PBEsol gives the band of the torsion of OH bonded to Hf (mixed with the antisymmetric Zr-Cl stretch of Cl bonded to Zr; one mode per cell) at the reacting site after the step Hf-O-H* + ZrCl4 → Hf-O-ZrCl3* + HCl (earlier: HfCl4 binds at O-H and loses Cl as HCl, then H2O replaces the grafted group's Cl with OH, releasing HCl (three times)) on SiO2(101) (α-cristobalite, 4.9 single silanols/nm²) (slab model with a cell area of 1.6 nm²) (remark: not checked against measurements; the product may have lower forms; less sure, as it couples to atoms that were held; rough, from few k-points) an infrared intensity (per cell, summed over both in-plane directions) of 27 km/mol.

PBEsol predicts that the band of the C-C stretch of CH3 bonded to C (mixed with the C-C stretch of CH2 bonded to C and Si; one mode per cell) at the reacting site after the step Si-H* + Si(nPr)Cl3 → Si-Si(nPr)Cl2* + HCl on H-terminated Si(100)-(2×1) (one H per dimer atom) (slab model with a cell area of 1.2 nm²) (remark: not checked against measurements; the product may have lower forms; rough, from few k-points) has an infrared intensity (per cell, summed over both in-plane directions) of 3.3 km/mol.